Simulation summary

According to r²SCAN, NaS2 in I-42d (remark: doubtful: it includes the strain energy of another functional's geometry) has a ΔHf of -0.73 eV/atom. As measured, it has a formation enthalpy of -0.711 eV/atom (298 K).
According to DFT-LDA, Hf2ZrSSe5 in Cm (remark: doubtful: it includes the strain energy of another functional's geometry) has a ΔHf of -1.39 eV/atom.
At the PBE+D4 level, CaMgSiCO6 in R3 (remark: doubtful: it includes the strain energy of another functional's geometry) shows a ΔHf of -2.49 eV/atom.
According to DFT-LDA, In2GaAlAs3N in Pm has a ΔHf of -0.30 eV/atom.
At the GGA-PBEsol level, HfMgB4 in Immm (remark: doubtful: it includes the strain energy of another functional's geometry) shows a ΔHf of -0.56 eV/atom.
At the GGA-PBE level, Te2MoO9 in P-3m1 (remark: doubtful: it includes the strain energy of another functional's geometry) shows a ΔHf of -0.81 eV/atom.
At the GGA-PBE level, Ti2TaPd3Si3 in Amm2 (remark: doubtful: it includes the strain energy of another functional's geometry) shows a ΔHf of -0.73 eV/atom.
At the GGA-PBE level, fluorite-type CoSi2 shows a ΔHf of -0.47 eV/atom. In the lab, it shows a formation enthalpy of -24.6 kcal/mol (298 K).
According to optB88-vdW, Hf2ZrC3 in P-3m1 (remark: doubtful: it includes the strain energy of another functional's geometry) has a ΔHf of -1.07 eV/atom.
At the PW91 level, BN in P-6m2 (remark: doubtful: it includes the strain energy of another functional's geometry) shows a ΔHf of -1.28 eV/atom. Experimentally, BN (phase not stated) has a formation enthalpy of -254.4 kJ/mol (298 K).
At the MACE-MPA-0 (machine-learned potential) level, Si2CGe in R3m shows a ΔHf of 0.26 eV/atom.
According to r²SCAN, AuAl in P2_1/m (remark: doubtful: it includes the strain energy of another functional's geometry) has a ΔHf of -0.40 eV/atom. When AuAl (phase not stated) is measured, the formation enthalpy is -18.5 kcal/mol (298 K).